First-principles data

8-formula-unit CaTiO3 perovskite supercell with 6 Y substituted for Ca and 6 Al for Ti, single SQS, relaxed to zero stress | HSE06 on r2SCAN+rVV10 geometries (remark: not checked against measurements; the perovskite cell's tilts and polarity may come from its cation order) | energy relative to 0.25 perovskite CaTiO3 + 0.75 perovskite YAlO3: 60.2 meV per formula unit